DFT results

Heusler VMn2Al [Fm-3m], (110) surface, 6.1 Å film
functional: r²SCAN
remark: doubtful
magnetic moment per atom: 1.02 μB/atom

K3TaNb2O9 [P4mm], neutral Nb vacancy (site 1 of 2), 30-atom cell, from the pure elements
functional: PBEsol
remark: doubtful: it includes the strain energy of another functional's geometry
energy of formation: 16.75 eV

Ga$_2$SbAs [P3m1, #156], neutral V$_\text{As}$ defect (site 1 of 3), supercell of 36 atoms
functional: PBE
mean radial shift ⟨Δr⟩ of the defect's first neighbours (negative if inward): -0.191 Å
maximum change in position of a host atom: 0.527 Å

BaSrAl4Ga4 [C2/m]
functional: PBE
ΔE$_f$: -0.36 eV/atom

Ga2TeSe [R3m], sheet, 2 layers
functional: revPBE+D3(BJ)
remark: doubtful
electron affinity: 3.69 eV

YSc$_2$In$_2$N$_5$ [Imm2, #44]
functional: PBE
remark: doubtful: it includes the strain energy of another functional's geometry
ΔE$_f$: -1.13 eV/atom

InAl2As3 [I-4m2]
functional: PBEsol
mean atomic volume: 24.5 Å³ per atom

Ru$_2$GeSi [P2$_1$, #4]
functional: PBE
a: 4.807 Å
lattice parameter b: 4.817 Å
c lattice constant: 4.826 Å
calculated density: 9.003 g/cm3
average nearest-neighbor distance: 2.428 Å
conventional-cell β: 91.06 deg